First-principles data

* La4MnPdN4 (Cmmm): DFT (r2SCAN) net magnetic moment 0.35 μB/atom